Calculations on the initial uptake of tetrakis(dimethylamido)hafnium after the inhibitor 1-hexyne (100 Pa; a full layer wherever it stays) on bare W(110) vs. amorphous Si3N4, NH2 and NH densities 4.3 and 4.3 nm⁻² (partial pressure of the precursor: 10 Pa) with transition-state theory on optB88-vdW//r²SCAN+rVV10 (no better than guessing on published processes) (remark: r2SCAN+rVV10 missed its lab check on sticking probabilities; first steps on ideal surfaces, not a film's selectivity; one patch of a glass that a learned potential made; the slab has a lower form; this approach missed its lab check on selectivity; uptake on W(110) is rough) yield a log10 of the relative uptake rate on W(110) versus Si3N4 at 150 °C of -59.9, a log10 of the relative uptake rate on W(110) versus Si3N4 at 250 °C of -48.8 and a log10 of the relative uptake rate on W(110) versus Si3N4 at 350 °C of -41.0.